Computed values

compound  case  theory  remark  Bader charge of Mo (at the start of migration) [e]  net spin moment (at the start of migration) [μB]  distance from Mo to its nearest atom (at the start of migration) [Å]  strain energy of the glass (at the start of migration) [eV]
single Mo interstitial in bond-switching amorphous SiO₂ of ordinary density  0 charge state, average over supercells  DFT (r2SCAN)  the glass is a bond-switching model  0.99  4  1.96  5.75